## near-interface P vacancy, Al2O3 on In-terminated (001) InP, 2.0 Å into the InP from interface 1, the upper cation-terminated (001) face of InP against Al2O3, at a site bonded to 4 In
HISS results
remark: one site in one model; a metastable level in HSE06; the same calculation in HSE06 missed its lab check
Fermi level position above the InP VBM where the stable charge state changes between +3 and +2: 0.73 eV